amorphous Al2O3 bearing 7.2 OH groups per square nanometer, Si atom (in CH3Cl2Si; bonded to C and 2 Cl, and to O of the surface) of reacted SiMeCl3 (split into CH3Cl2Si (on O) and Cl (with no bond to the surface)), at a coverage of 0.90/nm²; r²SCAN+rVV10 (remark: one small patch, and a learned potential made the glass; the surface is metastable, as it has a lower form; other products may be lower); bond distance R(Si–C) 1.84 angstrom; shortest Si–Cl bond length 2.05 angstrom; longest Si–Cl bond length 2.07 angstrom; interatomic distance of the Si-O bond (adsorbate to substrate) 1.61 angstrom; height relative to the topmost heavy atom of the surface before adsorption 1.0 angstrom
uncovered (111) face of copper, Si atom (in C2H6ClSi; bonded to 2 C and Cl, and to 3 Cu of the surface) of reacted SiMe2Cl2 (split into C2H6ClSi (on Cu) and Cl (on Cu)), at a coverage of 1.14/nm²; r²SCAN+rVV10 (remark: other products may be lower); bond distance R(Si–C) 1.88 angstrom; bond distance R(Si–Cl) 2.18 angstrom; closest Si–Cu contact distance to the surface 2.45 angstrom; d_max(Si–Cu) to the surface 2.71 angstrom; height relative to the topmost heavy atom of the surface before adsorption 2.1 angstrom
bare Si0.5Ge0.5(100), with buckled dimers (p(2×2)), Si atom (in C3H9Si; bonded to 3 C, and to Ge of the surface) of reacted SiMe3Cl (split into C3H9Si (on Ge) and Cl (on Si)), coverage 0.82 per nm²; r²SCAN+rVV10 (remark: one random arrangement of the alloy; other products may be lower); bond distance R(Si–C) 1.87 angstrom; interatomic distance of the Si-Ge bond (adsorbate to substrate) 2.39 angstrom; height relative to the topmost heavy atom of the surface before adsorption 1.8 angstrom
Ge(100)-(2×1):H with H–Ge–Ge–H dimers, Si atom (in C3H9Si; bonded to 3 C, and to Ge of the surface) of the adsorbed product of the step Ge-H* + SiMe3(NMe2) → Ge-SiMe3* + HNMe2, at a coverage of 0.78/nm²; r²SCAN+rVV10 (remark: the product may have lower forms); bond distance R(Si–C) 1.87 angstrom; interatomic distance of the Si-Ge bond (adsorbate to substrate) 2.40 angstrom; height relative to the topmost heavy atom of the surface before adsorption 2.3 angstrom
bare, unpassivated (10-10) GaN, Si atom (in C2H6ClSi; bonded to 2 C and Cl, and to N of the surface) of reacted SiMe3Cl (split into C2H6ClSi (on Ga and N) and CH3 (on Ga)), at a coverage of 1.01/nm²; r²SCAN+rVV10 (remark: other products may be lower); bond distance R(Si–C) 1.86 angstrom; bond distance R(Si–Cl) 2.20 angstrom; interatomic distance of the Si-N bond (adsorbate to substrate) 1.73 angstrom; height relative to the topmost heavy atom of the surface before adsorption 1.9 angstrom
gaseous tetramethylsilane (SiMe4), Si atom (bonded to 4 C), isolated molecule; r²SCAN+rVV10; bond distance R(Si–C) 1.87 angstrom
uncovered (111) face of platinum, Si atom (in C3H9Si; bonded to 3 C, and to Pt of the surface) of the adsorbed product of the step SiMe3(NMe2) → SiMe3* + NMe2*, at a coverage of 0.94/nm²; r²SCAN+rVV10 (remark: the program warned about the relaxation's electronic state; the product may have lower forms); bond distance R(Si–C) 1.88 angstrom; interatomic distance of the Si-Pt bond (adsorbate to substrate) 2.34 angstrom; height relative to the topmost heavy atom of the surface before adsorption 2.6 angstrom
uncovered (111) face of rhodium, Si atom (in CH3Cl2Si; bonded to C and 2 Cl, and to Rh of the surface) of reacted SiMeCl3 (split into CH3Cl2Si (on Rh) and Cl (on Rh)), at a coverage of 1.01/nm²; r²SCAN+rVV10 (remark: other products may be lower); bond distance R(Si–C) 1.86 angstrom; bond distance R(Si–Cl) 2.17 angstrom; interatomic distance of the Si-Rh bond (adsorbate to substrate) 2.22 angstrom; height relative to the topmost heavy atom of the surface before adsorption 2.2 angstrom
TiN(111), with a full layer of NH in the places of the next N, Si atom (in C3H9Si; bonded to 3 C, and to N of the surface) of the adsorbed product of the step N-H* + SiMe3(NMe2) → N-SiMe3* + HNMe2, coverage 1.08 per nm²; r²SCAN+rVV10 (remark: an idealized termination; the product may have lower forms); bond distance R(Si–C) 1.89 angstrom; interatomic distance of the Si-N bond (adsorbate to substrate) 1.74 angstrom; height relative to the topmost heavy atom of the surface before adsorption 1.9 angstrom